Computed values

gas-phase dissociative electron attachment e⁻ + IrCp(C2H4)2 → IrCp(C2H4)⁻ + C2H4; PBE0-D3(BJ)//ωB97X-D3(BJ) (remark: not checked against measurements); thermodynamic threshold (T = 0 K): 1.36 eV
the gas-phase dissociative ionization e⁻ + ZnMe(OH) → Zn(OH)⁺ + CH3 + 2 e⁻; CCSD(T)//ωB97X-D3(BJ) (remark: not checked against measurements); thermodynamic threshold (T = 0 K): 11.93 eV
gas-phase dissociative ionization e⁻ + Rh(allyl)(CO)2 → Rh(allyl)(CO) + CO⁺ + 2 e⁻; r2SCAN-D4//ωB97X-D3(BJ) (remark: not checked against measurements); thermodynamic threshold (T = 0 K): 16.00 eV
gas-phase dissociative ionization e⁻ + InMe3(NMe3) → InMe3 + NMe3⁺ + 2 e⁻; B2GP-PLYP-D3(BJ)//ωB97X-D3(BJ) (remark: not checked against measurements); thermodynamic threshold (T = 0 K): 8.59 eV
gas-phase reaction e + AsF$_3$ → AsF$_2$ + F⁺ + 2e; r2SCAN-D4//ωB97X-D3(BJ) (remark: not checked against measurements); thermodynamic threshold (T = 0 K): 22.48 eV
gas-phase electron-impact dissociative ionization e + CH$_3$CF=CH$_2$ → CH$_3$CCH$_2$⁺ + F + 2e, parent molecule: 2-fluoropropene; r2SCAN-D4//ωB97X-D3(BJ); thermodynamic threshold (T = 0 K): 12.72 eV
gas-phase dissociative electron attachment e⁻ + GaMe2(dmae) → GaMe2⁻ + dmae, dmae: 2-dimethylaminoethoxo; r2SCAN-D4//ωB97X-D3(BJ) (remark: not checked against measurements); thermodynamic threshold (T = 0 K): 3.44 eV
the gas-phase ion-pair formation e⁻ + CoHCl2 → CoCl2⁺ + H⁻ + e⁻; ωB97M-V//ωB97X-D3(BJ) (remark: not checked against measurements); thermodynamic threshold (T = 0 K): 11.15 eV
the gas-phase ion-pair formation e⁻ + C2F5CN → CF2CN⁻ + CF3⁺ + e⁻, parent molecule: pentafluoropropionitrile; CCSD(T)//ωB97X-D3(BJ) (remark: not checked against measurements); thermodynamic threshold (T = 0 K): 10.85 eV
electron-attachment-induced cleavage of vapor-phase InHBr$_2$ into neutral InBr$_2$ and the atomic hydrogen anion; PBE0-D3(BJ)//ωB97X-D3(BJ) (remark: not checked against measurements); thermodynamic threshold (T = 0 K): 2.05 eV
gas-phase dissociative ionization e⁻ + AlMe2(CF3) → AlMe2 + CF3⁺ + 2 e⁻; B2GP-PLYP-D3(BJ)//ωB97X-D3(BJ) (remark: not checked against measurements); thermodynamic threshold (T = 0 K): 12.55 eV
gas-phase ion-pair formation e⁻ + GaCl(NMe3) → GaCl⁻ + NMe3⁺ + e⁻; r2SCAN-D4//ωB97X-D3(BJ) (remark: not checked against measurements); thermodynamic threshold (T = 0 K): 7.75 eV